DFT results

With DFT (PBEsol), we obtain for a free-standing 2D crystal of HfZrSe3Te (both in-plane lattice constants changed by +1%) an E(ε) − E(0) of 1.704 meV per atom and an average in-plane stress σ_2D (+ tensile, − compressive) of 0.693 N/m.
With DFT (PBEsol), we obtain for 2H-SiC (P6_3mc) ((0001) plane strained biaxially by -2%) an E(ε) − E(0) of 16.34 meV per atom and a mean in-plane stress σ_∥ (positive = tensile) of -13.05 GPa.
Calculations on PbSiGe2 (P-4m2) (under uniaxial strain of +2.4% in the [100] direction, other dimensions fixed) with DFT-LDA yield an E(ε) − E(0) of 5.020 meV per atom and a stress along the uniaxial loading direction (positive for tension) of 2.624 GPa.
Calculations on WTi2V2C5 (R3m) ((0001) plane strained biaxially by +0.8%) with GFN1-xTB (tight binding) yield an E(ε) − E(0) of 1.984 meV per atom and a mean in-plane stress σ_∥ (positive = tensile) of 3.905 GPa.
Calculations on Ti3AlN (Pm-3m) (-0.75% biaxial strain in the (001) plane) with WC yield an E(ε) − E(0) of 0.537 meV per atom and a mean in-plane stress σ_∥ (positive = tensile) of -1.222 GPa.
Calculations on Si6Ge5Sn (Cm) (shear strain of +1.5% between the [010] and [100] directions) with PET-OMAD-S (machine-learned potential) yield an E(ε) − E(0) of 0.525 meV per atom and a σ_shear of 0.476 GPa.
Calculations on Nb2CN (R-3m) (-2.25% biaxial strain in the (0001) plane, other dimensions held) with SevenNet-l3i5 (machine-learned potential) yield an E(ε) − E(0) of 23.77 meV per atom and a mean in-plane stress σ_∥ (positive = tensile) of -16.05 GPa.
With SevenNet-l3i5 (machine-learned potential), we obtain for Sr2RuNbO6 (I4/m) (-4.5% (001) biaxial strain, out-of-plane dimension fixed) an E(ε) − E(0) of 63.21 meV per atom and a mean in-plane stress σ_∥ (positive = tensile) of -18.64 GPa.
Calculations on a free-standing 2D crystal of MnFeTe2 (uniaxial ΔL/L_0 = -1% along the in-plane direction orthogonal to a shortest lattice vector) with SevenNet-0 (machine-learned potential) yield an E(ε) − E(0) of 0.446 meV per atom and a uniaxial stress (tension positive) of -0.395 N/m.
With PET-OMAD-S (machine-learned potential), we obtain for δ′-Ti2N (I41/amd) (+3% biaxial strain in the (001) plane) an E(ε) − E(0) of 24.84 meV per atom and a mean in-plane stress σ_∥ (positive = tensile) of 9.894 GPa.
Calculations on L12 La3In (Pm-3m) ((110) plane strained biaxially by +1%) with MACE-MPA-0 (machine-learned potential) yield an E(ε) − E(0) of 1.545 meV per atom and a mean in-plane stress σ_∥ (positive = tensile) of 0.747 GPa.
With r2SCAN meta-GGA, we obtain for wurtzite GaSb (P63mc) (-2.4% uniaxial strain along [11-20]) an E(ε) − E(0) of 5.171 meV per atom and a stress along the uniaxial loading direction (positive for tension) of -2.378 GPa.
Calculations on a free-standing 2D crystal of TaS2 (both in-plane lattice constants changed by -0.75%) with PET-MAD-S 1.6 (machine-learned potential) yield an E(ε) − E(0) of 1.398 meV per atom and an average in-plane stress σ_2D (+ tensile, − compressive) of -0.937 N/m.
With revPBE+D3(BJ), we obtain for rutile GeO2 (P4_2/mnm) ((100) plane strained biaxially by -1%) an E(ε) − E(0) of 2.131 meV per atom and a mean in-plane stress σ_∥ (positive = tensile) of -3.489 GPa.
With rigid-ion Morse (force field), we obtain for ordered Sn0.75Ge0.25O2 (C2/m) (under uniaxial strain of -2.4% in the [010] direction, other dimensions fixed) an E(ε) − E(0) of 9.705 meV per atom and a stress along the uniaxial loading direction (positive for tension) of -11.78 GPa.
With GFN1-xTB (tight binding), we obtain for NbW3S7Se (Pm) ((001) plane strained biaxially by -2%) an E(ε) − E(0) of 8.753 meV per atom and a mean in-plane stress σ_∥ (positive = tensile) of -4.401 GPa.